Computed values

| compound | case | theory | remark | ⁷¹Ga C_Q [MHz] |
|---|---|---|---|---|
| amorphous In-Ga-Zn oxide (In:Ga:Zn = 4:1:1) | Ga atom (bonded to 5 O; 3.08 Å from the defect) at interstitial H (charge +1; as a hydroxyl; nearest metals Ga at 2.4 Å, In at 2.7 Å, In at 2.7 Å, Ga at 2.9 Å and Ga at 3.1 Å) | HSE06 on r²SCAN geometries | such values missed their lab check; a learned potential made the glass | 6.6 |